First-principles data

r2SCAN+rVV10 with HSE06 band edges predicts that cubic terbium monotelluride (100)/tetragonal tin dioxide (100) (remark: this method failed a lab check: a barrier's change between two metals on one substrate; 4f levels left out) has an electron barrier of -0.33 eV and a hole barrier of 3.19 eV.